First-principles data

* wurtzite GaN (space group P6$_3$mc, #186), As$_\text{N}$-Cd$_\text{Ga}$, in its lowest form at each charge: r2SCAN (remark: not checked against measurements) algebraically smallest eigenvalue of P$_{ij}$, the elastic dipole tensor, in the 0 charge state (positive if the crystal expands) 22.1 eV, median of the three elastic dipole tensor eigenvalues for the defect with charge 0 (positive when the crystal tends to expand) 32.0 eV, elastic dipole tensor, max. principal value (q = 0, > 0 for expansion) 33.2 eV
* reaction SiH* → H* + Si* on Si-terminated Mo3Si(110) precovered with 14.8 Si per nm², 1.35 nm² cell: RPBE//rev-vdW-DF2 (remark: the surface itself rearranges; the layer has a lower arrangement that the search missed) E$_a$ of the reverse step, with the products adsorbed apart as the reference 0.76 eV
* amorphous indium gallium zinc oxide with an atomic ratio of In:Ga:Zn = 1:3:6, O atom (bonded to 1 Ga and 2 Zn; 3.80 Å from the defect) at interstitial H (charge -1; as a hydroxyl; nearest metals Zn at 2.5 Å, Zn at 2.6 Å, In at 2.7 Å, In at 2.8 Å and In at 3.1 Å): r2SCAN (remark: not checked against measurements; a learned potential made the glass; metals trap two of the electrons, and in HSE06 such forms are almost never as stable as charge +1; without the cell's charged background, about 0.2 eV higher per unit of positive charge; with the core hole its sign may differ) initial-state contribution to the O 1s binding energy shift from the average over O atoms in the defect-free film 0.08 eV, O 1s binding energy shift without final-state effects, relative to the same atom in the absence of the defect 0.10 eV
* amorphous indium gallium zinc oxide with an atomic ratio of In:Ga:Zn = 5:1:6, Zn atom (neighbours O at 1.97, 1.97, 1.98 and 2.01 Å; nearest metal Zn at 2.84 Å; 2.41 Å from the defect) at interstitial H (charge +1; as a hydroxyl; nearest metals Zn at 2.4 Å, In at 2.5 Å, In at 2.6 Å, In at 2.7 Å and In at 3.0 Å): r2SCAN (remark: not checked against measurements; a learned potential made the glass; the structure isn't a minimum in HSE06; without the cell's charged background, about 0.2 eV higher per unit of positive charge; with the core hole its sign may differ) initial-state contribution to the Zn 1s binding energy shift from the average over Zn atoms in the defect-free film 0.13 eV, Zn 1s binding energy shift without final-state effects, relative to the same atom in the absence of the defect 0.37 eV
* hydrolysis of the Si–O bond in Si(OH)$_3$-OSn(OH)$_3$ (tin silicate cluster model) by water in aqueous solution, 3 further explicit waters, in pure water, associative path: ωB97M-V/SMD//B3LYP-D4 (remark: this method missed its lab check; includes the metal's uptake of water; the metal may hold too few waters; forms with a further bridge, which can be much lower, were left out) free energy of intermediate 1 (adduct) at 25 °C with respect to the separated reactants 16.9 kJ mol⁻¹, relative Gibbs energy of TS2 (hydrogen transfer, 25 °C, separated reactants as zero) 17.6 kJ mol⁻¹, ΔG(IM2) relative to isolated reactants (adduct, T = 25 °C) -0.7 kJ mol⁻¹, free energy of the third transition state (Si-O bond breaking) with respect to the isolated reactants at 25 °C 8.9 kJ mol⁻¹
* bixbyite Y$_2$O$_3$, Zn$_\text{Y}$, charge 0, spin 1/2, on the Y site with 6 O at a mean 2.28 Å, about C1 symmetry: r2SCAN on HSE06 geometries (remark: a lower, rearranged state exists) total spin population on the O atoms 1.03 electrons, total spin population on the Y atoms -0.03 electrons, total spin population on the Zn atoms 0.00 electrons
* otherwise H-covered diamond(110), reaction PH2* → PH* + H* (decomposition of an adsorbed fragment; the group's H moves to a surface C atom that is bonded to its site) at two bonded surface atoms (C-PH2 and bare C), 1.07 nm² cell: transition-state theory on r2SCAN+rVV10 (remark: this method missed its lab check on barriers) base-10 logarithm of the rate constant in s⁻¹ for crossing the activation barrier at 700 °C 9.4, base-10 logarithm of the rate constant in s⁻¹ for crossing the activation barrier at 900 °C 10.0, base-10 logarithm of the rate constant in s⁻¹ for crossing the activation barrier at 1100 °C 10.5
* gaseous LaCl3(C2H4), name: trichloro(ethylene)lanthanum: G0W0@ωB97X-D3(BJ)//ωB97X-D3(BJ) (remark: not checked against measurements) electron binding energy of occupied level 13, numbered downward from the highest with degenerate levels taken together 27.2 eV
* zinc blende GaP (space group F$\bar{4}$3m, #216), Si$_\text{Ga}$-Te$_\text{P}$, charge +1, spin 1/2, about C3v symmetry, nucleus: Te with 3 Ga at 2.64 Å and 1 Si at 2.87 Å, part of the defect, 2.87 Å from the atom with the most spin: PBEsol on HSE06 geometries (remark: this charge is never the stable one) Voronoi atomic spin population ρ 0.031 electrons
* the reaction WCl* → W* + Cl* on Si-terminated tetragonal WSi2(112) precovered with 4.8 I per nm², 1.24 nm² cell: RPBE//rev-vdW-DF2 (remark: this method puts whole depositions too far uphill; the surface itself rearranges; the layer rearranges into a higher form than its reference, and a lower one may exist) reaction energy relative to isolated adsorbed species, without coadsorbate interactions 0.22 eV
* gaseous ZnMe2, name: dimethylzinc: binary-encounter-Bethe (BEB) theory on G0W0 levels//ωB97X-D3(BJ) (remark: this method missed its lab check) maximum total EI cross section 9.72 Å²
* gas-phase adduct of SiH2I2 with (CH3)2NNH2 preceding protonolysis to SiHI2NHN(CH3)2 and H2, total electron spin 0: ωB97X-D3(BJ) distance between the Si and H atoms whose bond is broken in the reaction 1.48 Å, Si-H MBO (bond broken on reaction) 0.90, distance between the H and N atoms whose bond is broken in the reaction 1.02 Å, H-N MBO (bond broken on reaction) 0.98, r(Si–N) for the bond made in the reaction 2.32 Å, Mayer bond order (MBO) of the Si–N bond created during the reaction 0.36